Simulation summary

B4PAsSb2 (Pmm2, #25) | DFT-PBEsol | lowest optical phonon frequency at Γ (imaginary shown as negative) 107.2 cm⁻¹
NbMo2C (Cmcm), on the lattice of NbV2C | DFT-PBEsol | lowest optical phonon frequency at Γ (imaginary shown as negative) 171.0 cm⁻¹